Hf2GeSiO8 (I-4) by r2SCAN -> magnetization M 0.00 Bohr magnetons per atom
K2PbCl6 (P2_1/c) by HSEsol -> magnetization M 0.00 Bohr magnetons per atom
Mn3Ni8Cu2Ga3 (P4/mmm) by r2SCAN -> magnetization M 0.90 Bohr magnetons per atom
LiCaN (Pnma) by PBE -> magnetization M 0.00 Bohr magnetons per atom
Cs3EuAlTe4 (P1) by PBE -> magnetization M 0.78 Bohr magnetons per atom
FeRuZnSi (I-4m2) by r2SCAN -> magnetization M 0.00 Bohr magnetons per atom
NaRhF6 (R-3) by r2SCAN (remark: the magnetic order is undecided) -> magnetization M 0.00 Bohr magnetons per atom
Hg3TeI2 (P1) by rev-vdW-DF2 -> magnetization M 0.00 Bohr magnetons per atom